When barium zirconium sulfide (space group Cmmm) is calculated with PET-OMat-S (machine-learned potential), the formation enthalpy is -1.79 eV atom⁻¹.
Experiment gives SrCO3 (SOL-A) a formation enthalpy of -291.55 kcal/mol (298 K). When post-aragonite strontium carbonate (space group Pmmn) is calculated with optB88-vdW (remark: doubtful: it includes the strain energy of another functional's geometry), the formation enthalpy is -2.54 eV atom⁻¹.
We ran r²SCAN+rVV10 on nickel gallium sulfide (space group C2/m) and found that its formation enthalpy is -0.81 eV atom⁻¹.
When AgAl4Si (space group I41/amd) is calculated with BLYP (remark: doubtful: it includes the strain energy of another functional's geometry), the formation enthalpy is 0.00 eV atom⁻¹.